First-principles data

r2SCAN+rVV10 on rev-vdW-DF2 geometries run on hydroxylated rutile SnO2(110), with 4.7 terminal OH and 4.7 bridging OH per nm², ordered monolayer of the silanetriol C12H28O3Si (O-H* + R-Si(OH)3 → O-Si(OH)2R* + H2O, R = dodecyl), molecular coverage 4.66 nm⁻², 2 per periodic cell (remark: not checked against measurements; sensitive to the slab's thickness; the silanes aren't cross-linked; includes a rearrangement of the surface) finished: reaction energy per molecule relative to the uncoated surface and gas-phase molecules (negative = favorable) = -1.25 eV
PBEsol at r2SCAN's lattice run on β-silicon carbide, defect pair of a C-on-Si antisite defect and H at an interstitial site (C_{Si}–H_{i}), 3C polytype, charge 0, C3v symmetry, local vibrational mode: the highest of 5, mainly a stretch of C-H (remark: rough, as the stretch pulls hard on its neighbours) finished: ω_harm = 2740 cm-1
DD-r2SCAN run on β-Ga2O3 (space group C2/m), interstitial O, net spin 1 μB at charge +1 and 0 μB at charge 0 (remark: the host also self-traps holes; such barriers missed their lab check, and real ones can be far lower) finished: activation barrier for capture of a hole at charge 0, Marcus model = 0.02 eV
LAK on r2SCAN geometries run on indium gallium oxide (amorphous, 1 In per 2 Ga), O atom (of a hydroxyl; neighbours Ga at 2.10 Å (which has 5 O), In at 2.18 Å (5 O), In at 2.32 Å (6 O); H at 0.976 Å; 0.98 Å from the defect) at interstitial H (charge -1; as a hydroxyl; nearest metals Ga at 2.5 Å, Ga at 2.6 Å, In at 2.6 Å, Ga at 2.8 Å and In at 2.8 Å) (remark: such values missed their lab check; a learned potential made the glass; metals trap two of the electrons, and in HSE06 such forms are almost never as stable as charge +1; includes a lasting rearrangement of the glass) finished: C_Q(¹⁷O) = -6.00 MHz, quadrupole asymmetry parameter η = 0.29
LAK on r2SCAN geometries run on B-site-doped BP (F-43m) with 6.7×10²⁰ C atoms per cm³ (1.56% of that sublattice), neutral dopants in a periodic supercell, undoped r2SCAN lattice parameters, without SOC (remark: the same calculation in HSE06 missed its lab check) finished: computed energy gap change of the dopant-free host with an equal number of excess electrons in a homogeneous neutralizing background = -0.005 eV, optical effective mass of the undoped host with the same number of electrons added in a jellium background = 0.378 mₑ, unscreened plasma energy ħω_p of the undoped host at the same electron density in jellium = 1.56 eV
DFT-HSE06 run on rutile GeO2 (space group P42/mnm), Ga on Ge's site, charge 0, spin 1/2, about Cs symmetry, nucleus: O with 2 Ge at 1.84 to 1.86 Å and 1 Ga at 1.95 Å, 2.75 Å from the atom with the most spin, mean of 2 alike finished: smallest-magnitude principal value of the ¹⁷O hyperfine tensor = 1.19 MHz, intermediate-magnitude principal value of the ¹⁷O hyperfine tensor = 1.39 MHz, oxygen-17 hyperfine interaction tensor eigenvalue farthest from zero = -10.8 MHz, core contribution to the ¹⁷O Fermi contact term = 3.11 MHz
HSE06 at r2SCAN's lattice run on HZO (HfZrO4) (space group Pc), defect pair of C at the O position and N at the O position (C_{O}–N_{O}), polar orthorhombic phase, Hf and Zr in alternate (001) planes, charge -1, at a 4-fold site of O and a 3-fold site of O, C1 symmetry, local vibrational mode: the only one, mainly a stretch of N-C (remark: its lab check passed, but had no case like this) finished: ω_harm = 874 cm-1
DFT-HSE06 run on cubic Y2O3 (space group Ia-3), F on O's site next to Si on Y's site, in its lowest form at each charge (remark: the supercell may bias an open shell's anisotropy; not checked against measurements) finished: change in defect formation energy at -1.5% volumetric strain under hydrostatic deformation, charge state -1, Fermi level at the VBM = 83 meV, change in defect formation energy at +1.5% volumetric strain under hydrostatic deformation, charge state -1, Fermi level at the VBM = -92 meV, ΔE_f at -2% biaxial strain in the (001) plane, lowest-energy defect orientation, q = -1, E_F = E_VBM = -37 meV, ΔE_f at +2% biaxial strain in the (001) plane, lowest-energy defect orientation, q = -1, E_F = E_VBM = -289 meV, change in defect formation energy at -1% strain under uniaxial stress along [110] for charge state -1, most favorable orientation, Fermi level at the VBM = -56 meV, change in defect formation energy at +1% strain under uniaxial stress along [110] for charge state -1, most favorable orientation, Fermi level at the VBM = -85 meV